First-principles data

With r2SCAN, we obtain for Cd_Mg in tetragonal Mg4IrCu (I422, no. 97) (on 1 of 32 sublattice sites) a substitution energy E_sub of 0.3 eV. With OFR2, we obtain for Si_Al (site 1 of 3) in rhombohedral Ag5Al3 (R3m, no. 160) (on 1 of 12 sublattice sites) (remark: doubtful: it includes the strain energy of another functional's geometry) a substitution energy E_sub of 0.5 eV. Calculations on Fe_B in tetragonal magnesium boronitride (P4/mmm, no. 123) (on 1 of 8 sublattice sites) with PET-OMat-S (machine-learned potential) yield a substitution energy E_sub of 3.3 eV. Calculations on N_O (site 1 of 4) in monoclinic MgNiP2O7 (C2, no. 5) (on 1 of 21 sublattice sites) with WC (remark: doubtful: it includes the strain energy of another functional's geometry) yield a substitution energy E_sub of 3.8 eV.